DFT results

We ran vdW-DF2 on SrPdFeGe2 (F222) and found that its calculated band gap is 0.0 eV.